r2SCAN+DMFT at 600 K with a fixed double counting, paramagnetic, with an assumed rate for phonons predicts that MnCoGa2 (Pnma) (double counting: fixed, bands: r2scan, kelvin: 600) has a DMFT-calculated specific electrical resistance at 600 K of 212 μΩ-cm and a thermopower at 600 K from DMFT of 4 uV/K.